Computed values

Calculations on H interstitial migration in sphalerite ZnSe (path: the lowest for long-range travel, charge +1) with DFT (r2SCAN) (remark: it may have changed its form; not checked against measurements) yield a lowest migration barrier over all orientations under -2% biaxial strain in the (001) plane of 0.435 eV.

Calculations on Ge interstitial migration in c-In2O3 (path: the lowest for long-range travel, charge +2) with DFT (r2SCAN) (remark: a rival form or path lies close; it may have changed its form; not checked against measurements) yield a lowest migration barrier over all orientations under -2% biaxial strain in the (001) plane of 0.889 eV and a lowest migration barrier over all orientations under +2% biaxial strain in the (001) plane of 0.840 eV.